{"compound": "TiPdNiSn", "space_group": "F-43m", "system": "(110) surface, 6.6 Å film", "method": "LDA", "remark": "doubtful: it includes the strain energy of another functional's geometry", "surface energy [J/m²]": 1.65}